DFT results

r2SCAN+U gives tetragonal Cl4I2NpTl2 (I4/mmm, No. 139) an E_above_hull of 78 meV per atom and a density ρ of 5.47 g cm⁻³.